HSE06 with spin–orbit coupling run on Ge–In0.625Al0.375P heterointerface, strained to Ge (110) finished: VBO (Ge − In0.625Al0.375P) = 1.159 eV, computed bandgap of Ge = 0.716 eV, computed bandgap of In0.625Al0.375P = 2.075 eV
r²SCAN+rVV10 run on P-3m1 TiTe2(0001) on R-3c CaCO3(0001) finished: minimum distance across the interface d_min = 2.98 angstrom, interfacial dipole energy = 0.14 eV
r²SCAN+rVV10 run on tetragonal BiOI(001) on top of orthorhombic PtO2(110) finished: work of separation per unit area = 0.43 J/m^2, minimum distance across the interface d_min = 2.76 angstrom, interfacial dipole energy = -1.86 eV
DFT-r2SCAN run on interface between Ca5Sb3 and 6H-SiC(0001) finished: interface energy = 1.88 J/m^2